Calculated properties

| Formula | Symmetry | Case | Theory | Remark | Result |
|---|---|---|---|---|---|
| beta-Si3N4 | - | defect pair of Al at the Si position and a N vacancy, charge -1, spin 1/2, on the N site with 3 Si at a mean 1.73 Å, about Cs symmetry, nucleus: N with 3 Si at 1.73 to 1.76 Å, 3.6 Å from the atom with the most spin, mean of 2 alike | PBEsol on HSE06 geometries | - | isotropic ¹⁴N hyperfine coupling a 9.19 MHz; axial ¹⁴N hyperfine coupling b (A∥ = a + 2b) 0.79 MHz; quadrupole coupling eQVzz/h of ¹⁴N -2.19 MHz; net spin on the atom (in its Voronoi cell) 0.016 electrons |
| GaN | - | Li at the Ga position, charge +1, spin 3/2, about Cs symmetry, nucleus: N with 3 Ga at 1.95 Å and 1 Li at 2.20 Å, with the most spin, mean of 3 alike | HSE06 | a lower, rearranged state exists; the ground state is unsure | isotropic ¹⁴N hyperfine coupling a 7.92 MHz; axial ¹⁴N hyperfine coupling b (A∥ = a + 2b) 11.0 MHz; quadrupole coupling eQVzz/h of ¹⁴N 4.04 MHz; field-gradient asymmetry η 0.02; net spin on the atom (in its Voronoi cell) 0.716 electrons; net s spin on the atom (in its PAW sphere) 0.018 electrons |
| Si2N2O | Cmc21 | vacancy of N next to interstitial H, charge -1, spin 1/2, about C1 symmetry, nucleus: N with 3 Si at 1.71 to 1.78 Å, 3.21 Å from the atom with the most spin | DD-PBE0 on HSE06 geometries | this charge is never the stable one | isotropic ¹⁴N hyperfine coupling a 31.2 MHz; axial ¹⁴N hyperfine coupling b (A∥ = a + 2b) 2.24 MHz; quadrupole coupling eQVzz/h of ¹⁴N -2.22 MHz; net spin on the atom (in its Voronoi cell) 0.056 electrons |
| wurtzite AlN | P63mc | O on N's site next to a vacancy of Al, charge -1, spin 1/2, about C1 symmetry, nucleus: N with 3 Al at 1.86 to 1.88 Å, with the most spin | DD-PBE0 on HSE06 geometries | - | isotropic ¹⁴N hyperfine coupling a 28.8 MHz; axial ¹⁴N hyperfine coupling b (A∥ = a + 2b) 36.5 MHz; quadrupole coupling eQVzz/h of ¹⁴N 5.36 MHz; net spin on the atom (in its Voronoi cell) 0.805 electrons |
| h-BN | - | defect pair of a N vacancy and a H interstitial defect, at the measured lattice, charge -1, spin 1/2, about Cs symmetry, nucleus: N with 3 B at 1.44 to 1.45 Å, 3.28 Å from the atom with the most spin, mean of 2 alike | r2SCAN on HSE06 geometries | in a test radical the isotropic part was over 25% off the all-electron value | isotropic ¹⁴N hyperfine coupling a 2.57 MHz; axial ¹⁴N hyperfine coupling b (A∥ = a + 2b) 0.46 MHz |